Calculated properties

[transition-state theory on r2SCAN+rVV10] Mo(110)-(2×1)-O (0.5 ML, threefold hollow sites), reaction Mo(CO)6 → Mo(CO)5* + CO*, 1.12 nm² cell, gas at 10 Pa (remark: this method missed its lab check on sticking probabilities; no saddle was found): log10 of the forward rate per site in s⁻¹, ignoring the reverse reaction (250 °C) = 4.2
[transition-state theory on r2SCAN+rVV10] AlN(0001) with 75% of the surface Al atoms bearing NH₂ and 25% bearing NH₃, reaction BuPO3H2 → PC4H10O3* + H* (BuPO3H2 = butylphosphonic acid), 1.00 nm² cell, gas at 10 Pa (remark: this method missed its lab check on sticking probabilities; no saddle was found; the polar slab has an unscreened field): log10 of the forward rate per site in s⁻¹, ignoring the reverse reaction (250 °C) = 4.3